orthorhombic NaSi3Ge3 (Cmc2_1) by DFT (LDA) => ΔE_f 0.0 eV atom⁻¹
hexagonal Zr4SnC2Sb (P-6m2) by DFT-HSE06 (remark: doubtful: it includes the strain energy of another functional's geometry) => ΔE_f -0.9 eV atom⁻¹
triclinic ordered Sr3Al0.5Ga1.5As4 (P1) by PET-OMAD-S+D3(BJ) (machine-learned potential) => ΔE_f -0.9 eV atom⁻¹
Ta3TiP4 (C2) by PET-OMat-S (machine-learned potential) => ΔE_f -1.0 eV atom⁻¹
triclinic ordered BaSbAs1.5P0.5 (P1) by LAK (remark: doubtful: it includes the strain energy of another functional's geometry) => ΔE_f -0.7 eV atom⁻¹
monoclinic Rh5Cu (C2/m) by DFT-r2SCAN => ΔE_f 0.1 eV atom⁻¹
rhombohedral B12SbP (R3m) by WC (remark: doubtful: it includes the strain energy of another functional's geometry) => ΔE_f -0.1 eV atom⁻¹
hexagonal Y3Rh2AgIn3 (P-62m) by DFT-HSE06 => ΔE_f -0.8 eV atom⁻¹
rhombohedral Hf3SSe2Te3 (R3), nanosheet, 1-layer by r²SCAN+D3(BJ) => ΔE_f -1.2 eV atom⁻¹
Hf2Zr2N3 (C2/m) by r²SCAN+D3(BJ)-ATM => ΔE_f -1.7 eV atom⁻¹
monoclinic BaSrGeO4 (P2_1/m) by MACE-MPA-0 (machine-learned potential) => ΔE_f -2.6 eV atom⁻¹
ZrTeSe4 (P2/m) by rev-vdW-DF2 => ΔE_f -0.7 eV atom⁻¹
monoclinic Ag2HgGeSSe3 (Cm) by DFT-PBEsol => ΔE_f -0.2 eV atom⁻¹
Ir2Co5 (R-3m) by DFT-PBEsol => ΔE_f 0.1 eV atom⁻¹
monoclinic MgBe2S3 (Cc) by PBEsol+D3(BJ) (remark: doubtful: it includes the strain energy of another functional's geometry) => ΔE_f -1.2 eV atom⁻¹
rhombohedral ordered Cd0.8Zn0.2S (R3m) by DFT (LDA) (remark: doubtful: it includes the strain energy of another functional's geometry) => ΔE_f -0.7 eV atom⁻¹